DFT results

crystal, system, method, remark, result
substitutional Pt on the Ta site in amorphous TaN, averaged over the different sites, r2SCAN, not checked against measurements; a learned potential made the glass, "ΔE_sub, reference: bulk Pt, bulk Ta 2.75 eV"
"polar orthorhombic (Pca21) ZrO2 with Gd on 6.25% of the cation sites, Ge on 3.12% of the cation sites and compensating vacancies on 1.56% of the O sites", "stress-free, one quasi-random Zr29Gd2GeO63 cell, uniform polarization reversal through the tetragonal structure", r2SCAN+rVV10, -, mean displacement of the anion sublattice relative to the cation sublattice 0.474 Å; mean effective charge of an anion over its switching displacement -1.99 e